{"formula": "amorphous indium-gallium oxide (1:2 In:Ga)", "case": "O atom (bonded to 1 In and 2 Ga; 2.91 Å from the defect) at interstitial H (charge +1; as a hydroxyl; nearest metals Ga at 2.5 Å, In at 2.6 Å, Ga at 2.7 Å, Ga at 2.8 Å and In at 3.2 Å)", "xc": "LAK on r2SCAN geometries", "remark": "such values missed their lab check; a learned potential made the glass", "¹⁷O QCC (C_Q) [MHz]": 5.81}